Calculated properties

crystal & case & functional & remark & cumulative average reaction energy up to this coverage, starting from zero [eV] & mean energy of reaction for raising the coverage from 1.0 per nm² to this value [eV] \\
\hline
GaN(10-10), with one OH on each top Ga and one H on each top N, after replacing 2.0 OH per nm² by Br & reaction OH(surface) + HBr(g) → Br(surface) + H2O(g), 0.99 nm² cell & RPBE//r2SCAN+rVV10 & not checked against measurements & -0.50 & -0.46 \\